Formula; Case; Method; Remark; Result
reaction Rh(MeCp)(chd)* → Rh(MeCp)* + chd* on Rh(211) precovered with 7.3 CO per nm²; 1.78 nm² cell, chd: 1,3-cyclohexadiene; RPBE//rev-vdW-DF2; "the saddle has no imaginary mode on a rigid slab; the layer rearranges into a higher form than its reference, and a lower one may exist; the saddle is mainly another motion than the bond's breaking; the reactant is unbound in this method, so this means little"; Ea from the adsorbed reactant 2.55 eV
AlH(CH3)2* → Al(CH3)2* + H* on Al/Co-terminated CoAl(110) with 6.6 preadsorbed CH3 per nm²; 0.91 nm² cell; harmonic transition-state theory on rev-vdW-DF2; "this method missed its lab check on clean surfaces' barriers; the layer rearranges into a higher form than its reference, and a lower one may exist"; "log10 kf(200 °C) in s⁻¹ 11.1; log10 kf(300 °C) in s⁻¹ 11.3; log10 kf(400 °C) in s⁻¹ 11.5"
fluorinated α-Al2O3(0001) with 10.2 F/nm²; reaction Al(THF)* + THF(g) → Al(THF)2* at a top Al atom (originally bonded to 3 F and 3 O), in a rebuilt form of the surface, 1.37 nm² cell; rev-vdW-DF2//r2SCAN+rVV10; "not checked against measurements; a state may be metastable; the surface has many rebuilt forms, and lower ones may exist"; ligand uptake energy (negative = exothermic) -0.33 eV
aqueous cleavage of the Si-Si bond of SiF-Si at a corner of a ten-atom cage cut from silicon and capped with H, as on a (111) face (a cluster model of silicon) by HF with H3O⁺; 3 further explicit waters, etchant at 1 mol/L, its parts already together, associative path; B3LYP-D4/C-PCM; this method missed its lab check; free energy difference at 25 °C between the two points that fix the ωB97M-V barrier (upper minus lower) 148.0 kJ/mol